Crystal; Case; Theory; Remark; NQCC C_Q for Ga-71 [MHz]
amorphous InGaZnO4; "Ga atom (bonded to 4 O; 3.94 Å from the defect) at an O vacancy holding one H (charge +1; as H on metal; the missing O was bonded to 1 In, 1 Ga and 2 Zn; nearest metals Ga at 1.9 Å, In at 2.3 Å, Zn at 2.6 Å, Zn at 3.1 Å and In at 3.6 Å)"; LAK on r²SCAN geometries; "such values missed their lab check; a learned potential made the glass; includes a lasting rearrangement of the glass"; 18.2